Within r2SCAN+rVV10, Ca2SnO4 (space group Pbam, #55) is found to have a formation enthalpy of -2.8 eV/atom.
Within SevenNet-l3i5 (machine-learned potential), a neutral C vacancy in In4CN3 (space group Pm-3m) (32-atom cell, from the pure elements) is found to have a defect formation enthalpy ΔH_f of -3.2 eV.
N incorporated on the O sublattice in RbCuO (space group I4/mmm, #139) (25% N doping) was studied in PBE0, where its theoretical HOMO-LUMO gap equals 2.634 eV, its net spin magnetisation per cell equals 1 μ_B and its maximum local spin moment equals 0.456 μ_B.
Within rev-vdW-DF2, a neutral S-on-Ti antisite in TiMoS4 (space group P-6m2) (24-atom cell) is found to have an average outward breathing displacement of the defect's nearest neighbours of -0.044 Å and a maximum displacement of a host atom from its unrelaxed position of 0.449 Å.
Within r2SCAN, Zr incorporated on the Hf sublattice in HfWCN (space group P3m1, #156) (on 1 of 9 sublattice sites) is found to have a unit-cell edge length a of 2.989 Å, a unit-cell edge length c of 5.789 Å, an average of the 6 shortest interatomic distances from the doping site of 2.336 Å and a ΔV_atom/V_atom of 0.228 %.
Within PBE, the fcc Co (110) surface (11.0 Å slab) is found to have an electronic DOS in a window of about ±0.2 eV centered on the Fermi energy of 1.138 states/eV per atom, a spin polarization ratio near the Fermi energy of -72.29 % and a maximum local spin moment of 1.897 μ_B.
Within PBE, the Au2In3Sn (11-20) surface (space group R3m, #160) (4.6 Å slab) is found to have a surface energy per unit area of 0.6 J/m2.
Within PBEsol, Zr substituting for Hf in C15 HfZn2 (space group Fd-3m) (1 in 8) is found to have a unit-cell edge length a of 7.233 Å, an average of the 16 shortest interatomic distances from the doping site of 3.035 Å and a ΔV_atom/V_atom of 0.322 %.
Within PBEsol, a neutral Sb vacancy in InAlPSb (space group Pmm2) (32-atom cell) (remark: doubtful) is found to have a net spin magnetisation per cell of 0.283 μ_B and a maximum local spin moment of 0.024 μ_B.
Within PBEsol, Al3BN4 (space group P-42m, #111) ((001) biaxial strain, ε_∥ = +2.4%) is found to have a theoretical maximum gap around the Fermi energy of 2.959 eV and a theoretical HOMO-LUMO gap of 2.959 eV.
A neutral Hf vacancy (site 1 of 2) in a sheet of Hf2Te3S3 (32-atom cell, μ_i = μ_i(pure element)) was studied in WC (remark: doubtful: it includes the strain energy of another functional's geometry), where its defect formation enthalpy ΔH_f equals 4.9 eV.
In the lab, TiO2 (phase not stated) shows an electron affinity of 4.2 eV (approximate, solar cell photoanode). Within optB88-vdW, the (010) face of brookite (TiO2) (9.3 Å slab) is found to have an electron affinity of 5.3 eV.